- In-Zn-O in the amorphous phase (In:Zn at. ratio 1:5), Zn atom (bonded to 5 O; 3.92 Å from the defect) at an O vacancy holding two H (charge 0; as two H on metals; the missing O was bonded to 2 In and 2 Zn; nearest metals Zn at 1.9 Å, In at 2.2 Å, In at 2.5 Å, Zn at 2.7 Å and Zn at 3.6 Å): HSE06 on r2SCAN geometries (remark: such values missed their lab check; a learned potential made the glass) ⁶⁷Zn NMR quadrupolar coupling parameter C_Q 7.4 MHz
- In-Zn-O in the amorphous phase (In:Zn at. ratio 1:3), Zn atom (with a share of the trapped electrons; neighbours O at 2.01, 2.02 and 2.05 Å; nearest metal In at 2.70 Å; 1.18 Å from the defect) at an O vacancy (charge 0; the missing O was bonded to 2 In and 1 Zn; nearest metals Zn at 1.2 Å, In at 1.9 Å, In at 2.1 Å, Zn at 3.2 Å and Zn at 3.4 Å): LAK on r2SCAN geometries (remark: such values missed their lab check; a learned potential made the glass) ⁶⁷Zn NMR quadrupolar coupling parameter C_Q -15.2 MHz, η (EFG) 0.33